Hf4SbAs2P (space group P-6m2), (11-20) surface, 9.4 Å film; PBEsol; E_vac − E_F 4.07 eV